| crystal | case | method | remark | result |
|---|---|---|---|---|
| gaseous P2H4 | name: diphosphane | G0W0@ωB97X-D3(BJ)//ωB97X-D3(BJ) | - | BE of occupied level 1 (levels counted from the highest, degeneracies grouped) 9.8 eV; BE of occupied level 2 (levels counted from the highest, degeneracies grouped) 10.3 eV; BE of occupied level 3 (levels counted from the highest, degeneracies grouped) 12.5 eV; BE of occupied level 4 (levels counted from the highest, degeneracies grouped) 14.1 eV; BE of occupied level 5 (levels counted from the highest, degeneracies grouped) 19.1 eV |
| gaseous Zr(SiMe3)Cl3 | name: trichloro(trimethylsilyl)zirconium | G0W0@ωB97X-D3(BJ)//ωB97X-D3(BJ) | not checked against measurements | BE of occupied level 1 (levels counted from the highest, degeneracies grouped) 8.7 eV; BE of occupied level 2 (levels counted from the highest, degeneracies grouped) 11.1 eV; BE of occupied level 3 (levels counted from the highest, degeneracies grouped) 11.9 eV; BE of occupied level 4 (levels counted from the highest, degeneracies grouped) 12.2 eV; BE of occupied level 5 (levels counted from the highest, degeneracies grouped) 12.5 eV; BE of occupied level 6 (levels counted from the highest, degeneracies grouped) 13.1 eV |